Al2 In1 N4 Sc1 in Pmmm, no. 47 by DFT (PBE) (remark: doubtful: it includes the strain energy of another functional's geometry) -> Sc3InN4–Al3InN4 mixing energy (Pmmm endmembers as reference) 116.6 meV atom⁻¹